formula & system & theory & result \\
\hline
Co(EtCp) adsorbed on Si-terminated CoSi2(111) precovered with 16.1 Si per nm² & 1.49 nm² cell & rev-vdW-DF2 & shortest Co–Si bond length between adsorbate and surface 2.28 Å; longest carbon-carbon bond length in the adsorbate 1.53 Å; largest Co-C bond length inside the adsorbate 2.16 Å \\
Co(CH3NC(CH3)NCH2) adsorbed on Co/Si-terminated CoSi(100) & - & rev-vdW-DF2 & shortest Co–Si bond length between adsorbate and surface 2.16 Å; shortest Co-Co bond length at the adsorbate/surface interface 2.54 Å; shortest C–Si bond length between adsorbate and surface 1.94 Å; shortest N–Co bond length between adsorbate and surface 1.95 Å; largest Co-N bond length inside the adsorbate 2.01 Å; largest C-N bond length inside the adsorbate 1.47 Å \\